DFT results

beta-Ga2O3 (C2/m), Be on Ga's site, charge 0, spin 1/2, on the Ga site with 4 O at a mean 1.84 Å, about Cs symmetry, nucleus: Be with 3 O at 1.60 to 1.65 Å, part of the defect, 1.98 Å from the atom with the most spin
functional: DD-PBE0 on HSE06 geometries
isotropic ⁹Be hyperfine coupling a: 2.03 MHz
axial ⁹Be hyperfine coupling b (A∥ = a + 2b): -1.03 MHz
quadrupole coupling eQVzz/h of ⁹Be: 1.33 MHz
net spin on the atom (in its Voronoi cell): -0.006 electrons